DFT results

According to DD-PBE0 on HSE06 geometries, P on O's site in InGaZnO4 in P2/m (Ga and Zn ordered in rows, charge 0, spin 1/2, on the O site with 2 Ga and 2 Zn at a mean 2.03 Å, about Cs symmetry, nucleus: Zn with 4 O at 1.92 to 2.04 Å and 1 P at 2.42 Å, 2.42 Å from the atom with the most spin) (remark: this charge is never the stable one) has a quadrupole coupling eQVzz/h of ⁶⁷Zn of -9.08 MHz and a net spin on the atom (in its Voronoi cell) of 0.080 electrons.

At the transition-state theory on r2SCAN+rVV10 level, the reaction O-SiCl3* + H2O → O-SiCl2(OH)* + HCl (co-reactant's ligand exchange; following O-H* + SiCl4 → O-SiCl3* + HCl; the grafted Si is bonded to one O of the surface) on amorphous SiO2 surface with an OH density of 4.1 nm⁻² (1.45 nm² surface cell) (remark: this method missed its lab check on barriers; a higher saddle may lie on the way; one patch of a glass that a learned potential made) shows a log10 of the rate constant of crossing the barrier in s⁻¹ (from the adsorbed state, 300 °C) of 5.0 and a log10 of the rate constant of crossing the barrier in s⁻¹ (from the adsorbed state, 400 °C) of 5.7.

According to HSE06-D3(BJ)//r2SCAN+rVV10 with a CCSD(T) cluster correction, the reaction SiH3Cl(g) → SiH3* + Cl* (dissociative adsorption) at two bonded surface atoms (bare Si and bare Si) on otherwise H-covered Si(110) (1.25 nm² cell) (remark: r2SCAN+rVV10 missed its lab check on barriers) has an activation barrier (from the adsorbed state) of 0.21 eV, a transition-state energy (relative to the separated reactants) of -0.19 eV, a reverse barrier of 2.25 eV and an overall barrier (largest rise from any state to a later one) of 0.21 eV.